Computed values

| Compound | Symmetry | System | Method | Remark | Result |
|---|---|---|---|---|---|
| monoclinic ZrO2 | P21/c | Ge on Zr's site next to Ti on Zr's site, charge +1, spin 1/2, about C1 symmetry, nucleus: Zr with 7 O at 2.02 to 2.32 Å, 2.23 Å from the atom with the most spin | DD-PBE0 on HSE06 geometries | a lower, rearranged state exists | quadrupole interaction constant eQV_zz/h for zirconium-91 -29.5 MHz; net spin within the atom's Voronoi cell -0.006 electrons |
| hafnium zirconate | Pc | substitutional fluorine impurity at the oxygen site adjacent to a substitutional fluorine impurity at the oxygen site, polar orthorhombic phase, Hf and Zr in alternate (001) planes, charge -1, spin 1/2, on the O site with 1 Hf and 2 Zr at a mean 2.11 Å and the O site with 1 Hf and 2 Zr at a mean 2.11 Å, about C1 symmetry, nucleus: Zr with 5 O at 2.17 to 2.80 Å and 2 F at 2.20 to 2.32 Å, with the most spin | r2SCAN on HSE06 geometries | not checked against measurements; this charge is never the stable one | quadrupole interaction constant eQV_zz/h for zirconium-91 -16.2 MHz |